Computed values

| compound | symmetry | theory | remark | energy of mixing from La2PtCu3 and La2PtAg3 in the Pmm2 structure [meV/atom] |
|---|---|---|---|---|
| La4Pt2Cu3Ag3 | Fmm2 | DFT-r2SCAN | doubtful: the cell and its end members may not have kept one structure | 16.70 |